Calculated properties

According to CCSD(T)//ωB97X-D3(BJ), the gas-phase dissociative electron attachment e⁻ + SiEtF → SiF + C2H5⁻ (remark: not checked against measurements) has a 0 K thermochemical threshold energy of 3.25 eV. According to r2SCAN-D4//ωB97X-D3(BJ), the gas-phase ion-pair formation e⁻ + GeMe(OMe)3 → Ge(OMe)3⁺ + CH3⁻ + e⁻ (remark: not checked against measurements) has a 0 K thermochemical threshold energy of 10.42 eV. According to B2GP-PLYP-D3(BJ)//ωB97X-D3(BJ), the gas-phase dissociative ionization e⁻ + Si(O)Me → SiMe⁺ + O + 2 e⁻ (remark: not checked against measurements) has a 0 K thermochemical threshold energy of 13.07 eV. According to B2GP-PLYP-D3(BJ)//ωB97X-D3(BJ), the gas-phase EI fragmentation Si2Cl6 + e⁻ → [Si(SiCl3)Cl2]⁺ + Cl + 2e⁻ (remark: not checked against measurements) has a 0 K thermochemical threshold energy of 12.05 eV. According to PBE0-D3(BJ)//ωB97X-D3(BJ), the gas-phase dissociative ionization e⁻ + PhPO3H2 → C6H6O2P⁺ (SMILES O=[P](O)c1ccccc1) + OH + 2 e⁻ (parent molecule: phenylphosphonic acid) (remark: not checked against measurements) has a 0 K thermochemical threshold energy of 11.81 eV. At the B2GP-PLYP-D3(BJ)//ωB97X-D3(BJ) level, the polar dissociation of an isolated AlCl(OSiH3) molecule to Al(OSiH3)⁺ and Cl⁻ by electron impact (remark: not checked against measurements) shows a 0 K thermochemical threshold energy of 8.24 eV. At the r2SCAN-D4//ωB97X-D3(BJ) level, the gas-phase ion-pair formation e⁻ + AlHMeCl → AlHCl⁺ + CH3⁻ + e⁻ (remark: not checked against measurements) shows a 0 K thermochemical threshold energy of 10.96 eV. At the PBE0-D3(BJ)//ωB97X-D3(BJ) level, the gas-phase dissociative ionization e⁻ + Ru(C4H6)(CO) → Ru(C4H6)⁺ + CO + 2 e⁻ (ligand: butadiene) (remark: not checked against measurements) shows a 0 K thermochemical threshold energy of 8.73 eV. According to PBE0-D3(BJ)//ωB97X-D3(BJ), the loss of O⁻ from SeO2Cl2 on gas-phase electron attachment to leave neutral SeOCl2 (remark: not checked against measurements) has a 0 K thermochemical threshold energy of 0.79 eV. At the B2GP-PLYP-D3(BJ)//ωB97X-D3(BJ) level, the gas-phase ion-pair formation e⁻ + GeF(OH) → GeF⁺ + OH⁻ + e⁻ (remark: not checked against measurements) shows a 0 K thermochemical threshold energy of 10.36 eV. According to PBE0-D3(BJ)//ωB97X-D3(BJ), the loss of F⁻ from CrO2F2 on gas-phase electron attachment to leave neutral CrO2F (remark: not checked against measurements; the double hybrid and the other functionals disagree) has a 0 K thermochemical threshold energy of 0.92 eV. According to r2SCAN-D4//ωB97X-D3(BJ), the gas-phase dissociative electron attachment e⁻ + OsS3 → OsS2⁻ + S (remark: not checked against measurements; includes a large, rough spin-orbit shift) has a 0 K thermochemical threshold energy of 2.33 eV. According to B2GP-PLYP-D3(BJ)//ωB97X-D3(BJ), the gas-phase dissociative ionization e⁻ + YS → Y + S⁺ + 2 e⁻ (remark: not checked against measurements; an atom's spin-orbit lowering may be too small) has a 0 K thermochemical threshold energy of 15.69 eV. At the PBE0-D3(BJ)//ωB97X-D3(BJ) level, the gas-phase dissociative ionization e⁻ + AsHEt → AsH + C2H5⁺ + 2 e⁻ (remark: not checked against measurements) shows a 0 K thermochemical threshold energy of 10.54 eV. According to r2SCAN-D4//ωB97X-D3(BJ), the polar dissociation of an isolated SiOClBr molecule to SiClBr⁺ and O⁻ by electron impact (remark: not checked against measurements) has a 0 K thermochemical threshold energy of 13.28 eV. According to CCSD(T)//ωB97X-D3(BJ), gas-phase NCO⁺ formation via e⁻ + AsCl2(NCO) → AsCl2 + NCO⁺ + 2e⁻ (remark: not checked against measurements) has a 0 K thermochemical threshold energy of 14.97 eV.